Computed values

| crystal | space group | theory | result |
|---|---|---|---|
| BaAg5Ga7 | Imm2 | DFT-r2SCAN | average Ba Bader charge 1.21 e; average Ag Bader charge -0.25 e; average Ga Bader charge 0.01 e |
| Tl2TiGe3O9 | P63/m, hexagonal | DFT-r2SCAN | V_zz(Tl) 11.4 ×10²¹ V/m²; Tl quadrupolar asymmetry parameter η_Q 0.00; V_zz(Ti) -1.07 ×10²¹ V/m²; Ti quadrupolar asymmetry parameter η_Q 0.00; magnitude of the Ti quadrupole coupling constant 6.38 MHz; highest zero-field quadrupole resonance frequency of the Ti nuclei 1.37 MHz |
| C2H12CuN8O8 | C2/c | r2SCAN+rVV10 shifted to the HSE06 gap | direct absorption edge (α = 1 μm⁻¹) 3.12 eV; theoretical absorption onset relative to the band gap 0.08 eV; direct absorption edge (α = 10 μm⁻¹) 3.74 eV; direct absorption coefficient at 589 nm 0.00 per μm; theoretical maximum power conversion efficiency of a 0.5 μm thick solar cell from direct absorption 2.1 % |
| Ni3Al9Si | P63/mmc, hexagonal | DFT-r2SCAN | closest Ni–Al contact distance 2.40 Å; closest Ni–Si contact distance 2.42 Å |
| La5Al3 | I4/mcm, tetragonal | DFT-r2SCAN | formation energy -0.32 eV atom⁻¹ |
| La4BiTe3 | Cmmm, orthorhombic | r2SCAN+rVV10 | electron occupation of the 5d subshell per lanthanum atom 2.1; electron occupation of the 4f subshell per lanthanum atom 0.2; barycentre of the filled part of the La 4f band referenced to the Fermi energy -1.94 eV; electron occupation of the 6s subshell per bismuth atom 1.5; barycentre of the filled part of the Bi 6s band referenced to the Fermi energy -11.00 eV; electron occupation of the 6p subshell per bismuth atom 3.7 |
| C12H8Br2N2O2Os | Pc, monoclinic | r2SCAN+rVV10 shifted to the HSE06 gap | refractive index n for 589 nm light polarised at 3° to the c axis 1.90; refractive index nearly perpendicular to (100) at a wavelength of 589 nm 2.04; refractive index n_b at 589 nm 2.09 |
| Ba3Ga4Al4 | Immm | DFT-r2SCAN | formation energy -0.41 eV atom⁻¹ |
| Y3IrPt2In2Sn | Amm2 | DFT-r2SCAN | avg. Bader vol. (Y) 15.2 Å3; avg. Bader vol. (Ir) 25.2 Å3; avg. Bader vol. (Pt) 29.1 Å3; avg. Bader vol. (In) 21.2 Å3; avg. Bader vol. (Sn) 22.3 Å3 |
| YZrZn17 | R3m | DFT-r2SCAN | atomic volume 15.1 Å3/atom |
| Th(AsO4)Cl | C2/m, monoclinic | DFT-r2SCAN | inverse volume compressibility 92.4 GPa |
| C9H7FO4 | P-1, triclinic | r2SCAN+rVV10 | average C Bader charge 0.48 e; average H Bader charge 0.18 e; average O Bader charge -1.21 e; average F Bader charge -0.69 e |